Simulation summary

formula; space group; case; method; remark; result
B2 iron rhodium(110); Pm-3m; 12.8 Å thick film; GGA-PBE; doubtful; average DOS within approximately ±0.2 eV of the Fermi level 0.841 states/eV per atom
trigonal Sn2CuAu(11-20); P-3m1; 4.3 Å thick film; GGA-PBEsol; -; average DOS within approximately ±0.2 eV of the Fermi level 0.505 states/eV per atom
monoclinic SnTiS4; Cm; two-dimensional crystal, 1L; DFT-LDA; -; average DOS within approximately ±0.2 eV of the Fermi level 0.164 states/eV per atom
cubic indium; Im-3m; -; r2SCAN+rVV10; -; "average DOS within approximately ±0.2 eV of the Fermi level 0.456 states/eV per atom; mean Fermi speed 15.39 10⁵ m/s"